DFT results

compound & space group & theory & remark & LuBiO2–LuSbO2 mixing energy (R-3m endmembers as reference) [meV atom⁻¹] \\
\hline
monoclinic BiLu3Sb2O6 & C2/m & optB86b-vdW & doubtful: it includes the strain energy of another functional's geometry & -0.342 \\